Computed values

Calculations on aqueous Si-N scission with HF as the etching species (SiF3-NHSi(CH3)3 cluster for SiCN) (3 additional explicit H₂O, etchant at 1 mol L⁻¹, associative reaction path) with LC-ωPBE-D3(BJ)/SMD//B3LYP-D4 (remark: this method missed its lab check; in ωB97M-V/SMD it lies below a neighboring minimum, so is no barrier from that side) yield a Gibbs free energy change from the isolated reactants to the second transition state (hydrogen transfer) at 25 °C of -0.6 kJ/mol. Calculations on the aqueous cleavage of the Ge-Si bond of Ge(OH)2-Si on an edge of a ten-atom cage cut from silicon and capped with H, as on a (100) face, with Si elsewhere (a cluster model of SiGe) by HF (3 additional explicit H₂O, etchant at 1 mol L⁻¹, associative reaction path) with r2SCAN-D4/SMD//B3LYP-D4 (remark: this method missed its lab check; no saddle was found, so a constrained structure stands in for it) yield a free energy of the second transition state (Ge–Si bond breaking) relative to the isolated reactants at 25 °C of 120.8 kJ/mol. With PBE0-D3(BJ)/SMD//B3LYP-D4, we obtain for the wet-etch step in which aqueous F⁻ breaks the Y-O bond of the Y2O3 cluster model Y(OH)F(H2O)-OY(OH)2(H2O) (with 3 extra explicit water molecules and 1 M etchant, route where the new group first attaches to the metal) (remark: this method missed its lab check; in ωB97M-V/SMD it lies below a neighboring minimum, so is no barrier from that side; includes the metal's uptake of water; the metal may hold too few waters; forms with a further bridge, which can be much lower, were left out) a free-energy change from the separated reactants to the second transition state (Y–O bond scission accompanied by hydrogen transfer) at 25 °C of -37.6 kJ/mol. With ωB97M-V/SMD//B3LYP-D4, we obtain for the rupture of the Si–N linkage of Si(NHSiH3)2F–NHSiH3 (a molecular model of silicon nitride) by HF and H3O⁺ acting together in water (reactants plus 3 explicit H2O, preformed etchant complex conc. 1 M, associative mechanism) (remark: this method missed its lab check; in ωB97M-V/SMD it lies below a neighboring minimum, so is no barrier from that side) a Gibbs free energy change from the isolated reactants to the second transition state (hydrogen transfer) at 25 °C of -16.0 kJ/mol. With ωB97M-V/C-PCM//B3LYP-D4, we obtain for the aqueous cleavage of the As-O bond of As(OH)2-OAs(OH)2 (a cluster model of the native oxide of a III-V compound of As) by OH⁻ (3 additional explicit H₂O, etchant at 1 mol L⁻¹, associative reaction path) (remark: this method missed its lab check; no saddle was found, so a constrained structure stands in for it; in ωB97M-V/SMD it lies below a neighboring minimum, so is no barrier from that side) a free energy of the second transition state (As–O bond breaking) relative to the isolated reactants at 25 °C of 2.4 kJ/mol. With ωB97M-V/SMD//B3LYP-D4, we obtain for the aqueous reaction Si(OH)3-NHSi(NH2)3 + HF2⁻ (Si–N scission, SiN_x cluster model) (3 additional explicit H₂O, etchant at 1 mol L⁻¹, associative reaction path) (remark: this method missed its lab check; the vibrations don't confirm a saddle) a free energy of the second transition state (Si–N bond breaking) relative to the isolated reactants at 25 °C of 5.7 kJ/mol. With LC-ωPBE-D3(BJ)/SMD//B3LYP-D4, we obtain for HF2⁻ attack, with NH4⁺, on the Si-Si bond of SiF2-Si in water, at an edge site of a ten-atom Si cluster capped with H that models a Si(100) surface (reactants plus 3 explicit H2O, preformed etchant complex conc. 1 M, associative mechanism) (remark: this method missed its lab check; no saddle was found, so a constrained structure stands in for it) a relative Gibbs energy of TS2 (Si-Si cleavage, 25 °C, separated reactants = 0) of 75.7 kJ/mol. Calculations on Si-N bond breaking by H2O (NH3-assisted, aqueous, Si3N4 cluster model Si(NH2)F2-N(SiH3)2) (3 additional explicit H₂O, etchant at 1 mol L⁻¹, associative reaction path) with PBE0-D3(BJ)/SMD//B3LYP-D4 (remark: this method missed its lab check; in ωB97M-V/SMD it lies below a neighboring minimum, so is no barrier from that side) yield a ΔG(TS2, 2 H transfers) vs. separated reactants at 25 °C of 18.9 kJ/mol and a ΔG‡ of TS5 measured from the separated reactants (H-transfer step, 25 °C) of -19.1 kJ/mol.